First-principles data

Calculations on Sn incorporated on the Se sublattice in PbSe₂ (lead diselenide) in I4/mcm (6.25% Sn doping) with HSE06 yield a calculated gap between filled and empty levels of 0.000 eV.

With r2SCAN, we obtain for Ni incorporated on the Cu sublattice (site 1 of 2) in BeCu₂SnTe₄ in I4̄ (1/8 substitution) a calculated gap between filled and empty levels of 0.087 eV.

Calculations on a neutral vacancy on the As sublattice (site 2 of 6) in GaAl₆PAs₆ in R3m (periodic cell with 42 atoms) with HSE06 yield a calculated gap between filled and empty levels of 0.000 eV and a largest spin moment on one atom of 0.070 μB.

With DD-PBE0, we obtain for F incorporated on the O sublattice (site 1 of 24) in K₄H₄Se₂Mo₅O₂₃ in C2 (1/46 substitution) a calculated gap between filled and empty levels of 3.756 eV, a net spin moment of the cell of 1 μB and a largest spin moment on one atom of 0.510 μB.

Calculations on La incorporated on the Ba sublattice in Ba₂OsInO₆ in Fm3̄m (1/8 substitution) with HSE06 (remark: not the ground state) yield a calculated gap between filled and empty levels of 1.168 eV, a net spin moment of the cell of 11 μB and a largest spin moment on one atom of 1.654 μB.

With evGW@r²SCAN, we obtain for O substituting for F (site 3 of 5) in HPb2PF10 in P-1 (5% O) a calculated gap between filled and empty levels of 5.929 eV.

With HSE06, we obtain for Cu substituting for Ni in BaNiO3 in P63mc (1 in 6) a calculated gap between filled and empty levels of 1.081 eV, a net spin moment of the cell of 1 μB and a largest spin moment on one atom of 0.419 μB.

Calculations on Br incorporated on the Se sublattice (site 3 of 5) in ordered Cd₀.₈₇₅Zn₀.₁₂₅Se₀.₆₂₅Te₀.₃₇₅ in P3m1 (1/15 substitution) with HSE06 yield a calculated gap between filled and empty levels of 0.000 eV.